ordered Ta1.5Nb0.5VN3 (P321, trigonal) was studied in vdW-DF-cx (remark: doubtful: it includes the strain energy of another functional's geometry), where its excess enthalpy over a mechanical mixture of P321 TaNbN2 and P321 TaVN2 equals 16.88 meV atom⁻¹.